TiFeSb (space group F-43m) / PBE / theoretical density: 7.06 g/cm3 / energy above the lowest-energy combination of other phases: -16 meV atom⁻¹ / atomisation energy per atom: 4.66 eV per atom / total density of states (TDOS) at E_F: 0.83 per eV per atom
ordered Ga0.6Al0.4P (space group Cmc21) / r²SCAN / theoretical density: 3.41 g/cm3 / energy above the lowest-energy combination of other phases: 9 meV atom⁻¹ / atomisation energy per atom: 3.87 eV per atom
Cs2CaH4 (space group I4/mmm) / r²SCAN+rVV10 / theoretical density: 3.24 g/cm3 / energy above the lowest-energy combination of other phases: -3 meV atom⁻¹ / atomisation energy per atom: 2.35 eV per atom
Nd4PO4Cl (space group P-3m1) / r²SCAN / theoretical density: 6.04 g/cm3 / energy above the lowest-energy combination of other phases: 55 meV atom⁻¹
rock-salt RbH (space group Fm-3m) / r²SCAN / theoretical density: 2.65 g/cm3 / energy above the lowest-energy combination of other phases: -79 meV atom⁻¹ / atomisation energy per atom: 1.80 eV per atom [experimental value: density 2.6 g/cm³ (rock salt, direct determination), cohesive energy 82.8 kcal/mol (298 K)]
Au3InPb (space group P21/c) / r²SCAN / theoretical density: 13.40 g/cm3 / energy above the lowest-energy combination of other phases: 30 meV atom⁻¹ / atomisation energy per atom: 3.23 eV per atom / total density of states (TDOS) at E_F: 0.35 per eV per atom
LaY2Pt (space group Pnma) / r²SCAN / theoretical density: 7.15 g/cm3 / energy above the lowest-energy combination of other phases: 23 meV atom⁻¹ / atomisation energy per atom: 5.19 eV per atom / total density of states (TDOS) at E_F: 0.80 per eV per atom
NiP (space group P63/mmc) / r²SCAN / theoretical density: 6.05 g/cm3 / atomisation energy per atom: 4.44 eV per atom / total density of states (TDOS) at E_F: 0.339 per eV per atom
ReAlSi (space group I4mm) / r²SCAN / theoretical density: 9.94 g/cm3 / energy above the lowest-energy combination of other phases: 13 meV atom⁻¹ / atomisation energy per atom: 5.73 eV per atom
Gd4Ir3Pd (space group Im-3m) / r²SCAN / theoretical density: 13.09 g/cm3 / energy above the lowest-energy combination of other phases: 11 meV atom⁻¹ / atomisation energy per atom: 5.99 eV per atom / total density of states (TDOS) at E_F: 0.36 per eV per atom
ZrAl3-type MgPd3 / r²SCAN / theoretical density: 9.39 g/cm3 / energy above the lowest-energy combination of other phases: -9 meV atom⁻¹ / atomisation energy per atom: 3.97 eV per atom / total density of states (TDOS) at E_F: 0.94 per eV per atom
TmNiGe3 (space group Cmmm) / r²SCAN / theoretical density: 8.48 g/cm3 / energy above the lowest-energy combination of other phases: -4 meV atom⁻¹ / total density of states (TDOS) at E_F: 0.24 per eV per atom
PbCdF4 (space group P2/c) / r²SCAN / theoretical density: 6.90 g/cm3 / energy above the lowest-energy combination of other phases: 19 meV atom⁻¹ / atomisation energy per atom: 3.74 eV per atom
Cs6Gd4O9 (space group P-3) / r²SCAN / theoretical density: 5.77 g/cm3 / energy above the lowest-energy combination of other phases: 53 meV atom⁻¹ / atomisation energy per atom: 4.90 eV per atom
OsRh6Ir4 (space group C2/m) / r²SCAN / theoretical density: 17.10 g/cm3 / energy above the lowest-energy combination of other phases: 0 meV atom⁻¹ / atomisation energy per atom: 6.32 eV per atom / total density of states (TDOS) at E_F: 0.91 per eV per atom
Sc2Rh5B2Sb (space group P4/mbm) / PBEsol / theoretical density: 9.11 g/cm3 / total density of states (TDOS) at E_F: 0.28 per eV per atom
CsRbPtGe (space group P3m1) / r²SCAN+rVV10 / theoretical density: 5.49 g/cm3 / energy above the lowest-energy combination of other phases: 27 meV atom⁻¹ / atomisation energy per atom: 3.25 eV per atom / total density of states (TDOS) at E_F: 0.33 per eV per atom
CdCl2-type CdBr2 / r²SCAN+rVV10 / theoretical density: 5.24 g/cm3 / energy above the lowest-energy combination of other phases: -110 meV atom⁻¹ / atomisation energy per atom: 2.48 eV per atom [experimental value: density 5.192 g/cm³ (C19), cohesive energy 155 kcal/mol (total bonding energy per mole of formula units)]
ThOSe (space group P4/nmm) / r²SCAN / theoretical density: 9.42 g/cm3 / energy above the lowest-energy combination of other phases: -98 meV atom⁻¹ / atomisation energy per atom: 6.99 eV per atom [experimental value: density 9.49 g/cm³ (PbFCl type, X-ray density, X-ray diffraction)]
Ni2ZnGe (space group P21) / PBE / theoretical density: 8.38 g/cm3 / energy above the lowest-energy combination of other phases: 10 meV atom⁻¹ / atomisation energy per atom: 3.86 eV per atom / total density of states (TDOS) at E_F: 0.36 per eV per atom
LiRu2Al3 (space group Cmmm) / r²SCAN+rVV10 / theoretical density: 5.97 g/cm3 / energy above the lowest-energy combination of other phases: 25 meV atom⁻¹ / atomisation energy per atom: 4.97 eV per atom / total density of states (TDOS) at E_F: 0.28 per eV per atom
AgXeI (space group P4/nmm) / r²SCAN+D4 / theoretical density: 4.84 g/cm3
Ba2GeS4 (space group P21/m) / r²SCAN+rVV10 / theoretical density: 4.13 g/cm3 / energy above the lowest-energy combination of other phases: -32 meV atom⁻¹ / atomisation energy per atom: 4.71 eV per atom [experimental value: Ba2GeS4 (orthorhombic, Pnma): density 4.185 g/cm³ (calculated from X-ray cell)]
α-NiAs2 / r²SCAN / theoretical density: 7.20 g/cm3 / energy above the lowest-energy combination of other phases: -53 meV atom⁻¹ / atomisation energy per atom: 3.74 eV per atom / total density of states (TDOS) at E_F: 0.14 per eV per atom [experimental value: density 7.25 g/cm³ (pararammelsbergite)]
TiPtAl (space group P63/mmc) / r²SCAN / theoretical density: 9.75 g/cm3 / energy above the lowest-energy combination of other phases: 9 meV atom⁻¹ / atomisation energy per atom: 5.64 eV per atom / total density of states (TDOS) at E_F: 0.48 per eV per atom
Na3Ca2TaO6 (space group Fddd) / r²SCAN+rVV10 / theoretical density: 4.70 g/cm3 / energy above the lowest-energy combination of other phases: -17 meV atom⁻¹ / atomisation energy per atom: 5.58 eV per atom
K3VO4 (space group Pnma) / r²SCAN / theoretical density: 2.77 g/cm3 / atomisation energy per atom: 4.70 eV per atom
Ba5Pd3H2 (space group C2/m) / r²SCAN / theoretical density: 5.39 g/cm3 / atomisation energy per atom: 3.21 eV per atom / total density of states (TDOS) at E_F: 0.475 per eV per atom
Al2TeS2 (space group Cmc21) / r²SCAN+rVV10 / theoretical density: 3.23 g/cm3 / energy above the lowest-energy combination of other phases: 52 meV atom⁻¹ / atomisation energy per atom: 4.19 eV per atom
Sc4C2PI (space group R-3m) / r²SCAN+rVV10 / theoretical density: 4.34 g/cm3 / energy above the lowest-energy combination of other phases: 33 meV atom⁻¹ / atomisation energy per atom: 5.71 eV per atom / total density of states (TDOS) at E_F: 0.11 per eV per atom
half-Heusler MnIrSb (space group F-43m) / r²SCAN / theoretical density: 10.72 g/cm3 / energy above the lowest-energy combination of other phases: 28 meV atom⁻¹ / atomisation energy per atom: 4.69 eV per atom / total density of states (TDOS) at E_F: 0.52 per eV per atom
KBICl3 (space group P21) / r²SCAN / theoretical density: 2.61 g/cm3 / energy above the lowest-energy combination of other phases: 16 meV atom⁻¹ / atomisation energy per atom: 3.33 eV per atom